Calculated properties

At the r2SCAN+rVV10 level, the (10-10)-oriented 180° domain wall in CdS with the wurtzite structure (zigzag 180° wall with IDB* atomic structure, +3% biaxial strain ⊥ P_s) shows an average cadmium bond length within a domain of 2.562 Å, a ⟨d(Cd)⟩ at the DW of 2.564 Å and a Cd mean bond length (moving domain wall, transition state) of 2.603 Å.